Task: estimate the r²SCAN result for an O atom (bonded to 3 In and 1 Zn; 2.47 Å from the defect) at interstitial H (charge -1; as a hydroxyl; nearest metals Zn at 2.4 Å, In at 2.5 Å, Zn at 2.6 Å, In at 2.6 Å and Zn at 2.8 Å) in amorphous oxide of In and Zn in the atomic ratio 1:3 (remark: such values missed their lab check; a learned potential made the glass; metals trap two of the electrons, and in HSE06 such forms are almost never as stable as charge +1; includes a lasting rearrangement of the glass).
Answer: C_Q (e²qQ/h) of ¹⁷O 1.16 MHz and asymmetry parameter of the nuclear quadrupole interaction 0.70

Q: What does LAK on r²SCAN geometries give for an O atom (bonded to 1 In and 2 Ga; 2.26 Å from the defect) at an O vacancy (charge 0; the missing O was bonded to 1 In, 1 Ga and 2 Zn; nearest metals Ga at 1.5 Å, Zn at 1.8 Å, In at 2.3 Å, Zn at 2.6 Å and Ga at 3.4 Å) in a-InGaZnO₄ obtained at a quenching rate of 270 K ps⁻¹ (remark: such values missed their lab check; a learned potential made the glass; the structure isn't a minimum in HSE06; includes a lasting rearrangement of the glass; the sign means little, as η is near 1)?
A: The C_Q (e²qQ/h) of ¹⁷O is 4.88 MHz.

Q: What does HSE06 on r²SCAN geometries give for an O atom (bonded to 2 In, 1 Ga and 1 Zn at 1.88 to 2.21 Å) in amorphous indium gallium zinc oxide with an atomic ratio of In:Ga:Zn = 2:1:1 (no defects, quench #4) (remark: such values missed their lab check; a learned potential made the glass)?
A: The C_Q (e²qQ/h) of ¹⁷O is 3.21 MHz.

Task: estimate the LAK on r²SCAN geometries result for an O atom (bonded to 2 In and 1 Ga; 3.05 Å from the defect) at interstitial H (charge -1; as H on metal; nearest metals Zn at 1.6 Å, In at 2.0 Å, In at 3.3 Å, Ga at 3.4 Å and In at 3.6 Å) in amorphous indium gallium zinc oxide with an atomic ratio of In:Ga:Zn = 2:2:1 (remark: such values missed their lab check; a learned potential made the glass; usually not the lowest form at this charge; includes a lasting rearrangement of the glass).
Answer: C_Q (e²qQ/h) of ¹⁷O 5.63 MHz

Q: What does LAK on r²SCAN geometries give for an O atom (bonded to 3 In; to 4 In without the defect; 2.72 Å from the defect) at interstitial H (charge +1; as a hydroxyl; nearest metals Zn at 2.5 Å, In at 2.7 Å, Zn at 2.7 Å, In at 2.8 Å and Zn at 2.8 Å) in amorphous indium gallium zinc oxide with an atomic ratio of In:Ga:Zn = 3:1:1 (remark: such values missed their lab check; a learned potential made the glass)?
A: The C_Q (e²qQ/h) of ¹⁷O is 3.99 MHz.

Q: What does r²SCAN give for an O atom (bonded to 4 In at 2.12 to 2.26 Å) in amorphous In₂O₃ (no defects, quench #4) (remark: such values missed their lab check; a learned potential made the glass)?
A: The C_Q (e²qQ/h) of ¹⁷O is 1.52 MHz and the asymmetry parameter of the nuclear quadrupole interaction is 0.75.

Q: What does HSE06 on r²SCAN geometries give for an O atom (bonded to 2 In and 1 Ga; to 3 In and 1 Ga without the defect; 1.68 Å from the defect) at interstitial H (charge -1; as a hydroxyl; nearest metals Ga at 2.5 Å, In at 2.6 Å, In at 2.7 Å, Ga at 2.8 Å and In at 3.1 Å) in amorphous indium gallium zinc oxide with an atomic ratio of In:Ga:Zn = 4:1:1 (remark: such values missed their lab check; a learned potential made the glass; metals trap two of the electrons, and in HSE06 such forms are almost never as stable as charge +1; includes a lasting rearrangement of the glass)?
A: The C_Q (e²qQ/h) of ¹⁷O is 2.05 MHz.

Q: What does HSE06 on r²SCAN geometries give for an O atom (bonded to 3 Ga at 1.81 to 2.05 Å) in amorphous Ga2O3 (defect-free, quenched sample 1) (remark: such values missed their lab check; a learned potential made the glass)?
A: The C_Q (e²qQ/h) of ¹⁷O is 5.36 MHz.

Q: What does HSE06 on r²SCAN geometries give for an O atom (bonded to 2 Ga and 1 Zn; 3.02 Å from the defect) at an O vacancy (charge +2; the missing O was bonded to 2 Ga and 1 Zn; nearest metals Ga at 2.3 Å, Zn at 2.7 Å, Ga at 3.2 Å, Ga at 3.4 Å and Zn at 3.5 Å) in amorphous In-Ga-Zn oxide (In:Ga:Zn = 1:3:2) (remark: such values missed their lab check; a learned potential made the glass)?
A: The C_Q (e²qQ/h) of ¹⁷O is 4.93 MHz.

Task: estimate the LAK on r²SCAN geometries result for an O atom (bonded to 4 Zn; to 3 Zn without the defect; 3.29 Å from the defect) at an O vacancy holding one H (charge -1; as H on metal; the missing O was bonded to 4 Zn; nearest metals Zn at 1.6 Å, Zn at 1.8 Å, Zn at 1.9 Å, Zn at 2.1 Å and Zn at 2.9 Å) in amorphous oxide of Ga and Zn in the atomic ratio 1:2 (remark: such values missed their lab check; a learned potential made the glass; it may ionize in a larger cell; metals trap two of the electrons, and in HSE06 such forms are almost never as stable as charge +1).
Answer: C_Q (e²qQ/h) of ¹⁷O -2.53 MHz

Task: estimate the LAK on r²SCAN geometries result for an O atom (bonded to 2 In and 2 Zn at 2.00 to 2.17 Å) in amorphous oxide of In and Zn in the atomic ratio 5:1 (no defects, quench #2) (remark: such values missed their lab check; a learned potential made the glass).
Answer: C_Q (e²qQ/h) of ¹⁷O -1.72 MHz

Q: What does r²SCAN give for an O atom (bonded to 2 In and 2 Zn at 2.01 to 2.28 Å) in amorphous indium gallium zinc oxide with an atomic ratio of In:Ga:Zn = 2:1:2 (no defects, quench #1) (remark: such values missed their lab check; a learned potential made the glass)?
A: The C_Q (e²qQ/h) of ¹⁷O is 3.67 MHz and the asymmetry parameter of the nuclear quadrupole interaction is 0.25.

Q: What does LAK on r²SCAN geometries give for an O atom (bonded to 4 In; 3.65 Å from the defect) at an O vacancy (charge +2; the missing O was bonded to 4 In; nearest metals In at 2.2 Å, In at 2.4 Å, In at 2.4 Å, In at 2.4 Å and Zn at 3.6 Å) in amorphous indium gallium zinc oxide with an atomic ratio of In:Ga:Zn = 5:1:3 (remark: such values missed their lab check; a learned potential made the glass)?
A: The C_Q (e²qQ/h) of ¹⁷O is -1.98 MHz.

Task: estimate the HSE06 on r²SCAN geometries result for an O atom (bonded to 2 In and 2 Zn at 1.94 to 2.23 Å) in amorphous indium gallium zinc oxide with an atomic ratio of In:Ga:Zn = 5:1:6 (no defects, quench #4) (remark: such values missed their lab check; a learned potential made the glass).
Answer: C_Q (e²qQ/h) of ¹⁷O 1.65 MHz

Q: What does r²SCAN give for an O atom (bonded to 1 Ga and 3 Zn; 3.96 Å from the defect) at interstitial H (charge -1; as a hydroxyl; nearest metals Zn at 2.4 Å, Zn at 2.5 Å, Ga at 2.5 Å, Ga at 2.8 Å and In at 3.2 Å) in amorphous indium gallium zinc oxide with an atomic ratio of In:Ga:Zn = 1:1:4 (remark: such values missed their lab check; a learned potential made the glass; it may ionize in a larger cell; metals trap two of the electrons, and in HSE06 such forms are almost never as stable as charge +1; includes a lasting rearrangement of the glass)?
A: The C_Q (e²qQ/h) of ¹⁷O is -2.02 MHz and the asymmetry parameter of the nuclear quadrupole interaction is 0.28.

Task: estimate the r²SCAN with semicore states result for an O atom (bonded to 1 In, 1 Ga and 1 Zn at 1.81 to 2.23 Å) in amorphous indium gallium zinc oxide with an atomic ratio of In:Ga:Zn = 4:2:3 (no defects, quench #4) (remark: such values missed their lab check; a learned potential made the glass).
Answer: C_Q (e²qQ/h) of ¹⁷O 4.56 MHz